DFT results

HSE06 hybrid DFT gives triclinic AlGa3S2Se4 in #1 a calculated band gap of 2.6 eV. r2SCAN+D3(BJ)-ATM gives monoclinic HfSn4S9Se in #8 an E_form of -0.8 eV atom⁻¹. HSE06 hybrid DFT gives Cl substituting for S in K2CuVS4 in Fddd (1 in 16) a unit-cell edge length a of 5.510 angstrom, a unit cell dimension b of 13.12 angstrom, a lattice parameter c of 22.90 angstrom, a mean dopant-site bond length (CN = 2) of 2.676 angstrom and a relative change in volume per atom of 1.673 %. GGA-PBEsol gives monoclinic Ni3Sn2Sb2 in #8 (remark: without LO-TO splitting) a top zone-centre optical mode of 247 1/cm. DD-r2SCANH predicts that an O atom occupying a N lattice site (O_N) (site 4 of 5) in monoclinic ordered Sc0.2Al0.8N in #8 (substitution level 1/15) (remark: doubtful) has a net spin magnetic moment per cell of 0.250 Bohr magnetons and a highest spin magnetic moment among all atomic sites of 0.043 Bohr magnetons. HSE06 hybrid DFT gives Ni8B3C in P422 a volume of 8 Å^3/atom. vdW-DF3-opt1 predicts that Sr4Zn in I4/m has a calculated band gap of 0.0 eV. r2SCAN meta-GGA gives a F atom occupying an O lattice site (F_O) in monoclinic Zr3C2O in #12 (substitution level 1/6) a unit-cell edge length a of 5.735 angstrom, a unit cell dimension b of 9.941 angstrom, a lattice parameter c of 5.756 angstrom, a mean dopant-site bond length (CN = 6) of 2.487 angstrom and a relative change in volume per atom of 0.811 %. HSE06 hybrid DFT predicts that tetragonal Pt2Pd3Cu in #123 has a DOS within ~0.4 eV of E_F of 0.878 states/eV per atom. r2SCAN meta-GGA predicts that a Ge atom occupying a Sn lattice site (Ge_Sn) in monoclinic Ca2Pt2Sn in #12 (substitution level 1/6) has a DOS within ~0.4 eV of E_F of 0.422 states/eV per atom. PET-OMAD-S (machine-learned potential) predicts that orthorhombic In2STe2 in #44 has a volume of 32 Å^3/atom. PET-OMat-S (machine-learned potential) gives neutral Pd on the Mg site (Pd_Mg) in tetragonal MgPd5Ga in #123 (28-site supercell, all Δμ = 0 relative to the elemental phases) a defect formation enthalpy ΔH_f of 1.8 eV.